[rMGGAC] Al1 Cr4 (I4/m, no. 87), (110) face, 4.5 Å film (remark: doubtful): DOS within ~0.2 eV of E_F = 0.647 states/eV per atom, spin polarisation near the Fermi level = 25.32 %, highest spin moment of any atom = 2.974 μ_B
[DFT-r2SCAN] Al1 Co2 Ni1 Pt2 (P4mm, no. 99) (remark: doubtful): DOS within ~0.2 eV of E_F = 0.675 states/eV per atom, spin polarisation near the Fermi level = -31.59 %